BaCa$_{2}$P$_{2}$ (P$\bar{3}$m1) by PET-OMat-S+D3(BJ) (machine-learned potential) => atomic volume 30.0 Å³/atom
Ti2CuPd5 (I4/mmm), -1.2% biaxial strain in the (001) plane by HSEsol => atomic volume 14.0 Å³/atom
NiRhCu$_{8}$ (P2/m) by DFT-PBEsol => atomic volume 11.5 Å³/atom
CsNaY2Se4 (P-6m2) by DFT-PBEsol => atomic volume 28.2 Å³/atom
TaPt (P4/nmm), -1.5% (100) biaxial strain by DFT (r2SCAN) => atomic volume 16.5 Å³/atom
HfSeH$_{2}$ (Pmn2$_{1}$) by hybrid DFT (HSE06) => atomic volume 11.7 Å³/atom
HfNi2Si2 (I4/mmm), at 5 GPa by HSEsol => atomic volume 12.8 Å³/atom
VTaNbC$_{3}$ (P$\bar{3}$m1) by DFT (r2SCAN) => atomic volume 10.5 Å³/atom
GeP2 (Pa-3), at 16 GPa by hybrid DFT (HSE06) => atomic volume 15.3 Å³/atom
VPd2Au (P4/mmm) by vdW-DF-C09 => atomic volume 14.8 Å³/atom
ZnCu$_{2}$GeTeSe$_{3}$ (Cm) by DFT-PBEsol => atomic volume 22.6 Å³/atom
Nb$_{2}$TaMo$_{2}$ (I4/mmm) by DFT (r2SCAN) => atomic volume 17.0 Å³/atom
Cu$_{2}$CdPbSTe$_{3}$ (Cm) by DFT (r2SCAN) => atomic volume 28.7 Å³/atom
Al$_{6}$P$_{5}$Sb (P3m1) by MS-B86bl => atomic volume 22.2 Å³/atom
HfPbSe$_{3}$Te (P3m1), +1.6% (0001) biaxial strain by r2SCAN+rVV10 => atomic volume 28.5 Å³/atom
Na$_{3}$Eu$_{2}$BiS$_{6}$ (C2/m) by DFT (r2SCAN) => atomic volume 23.8 Å³/atom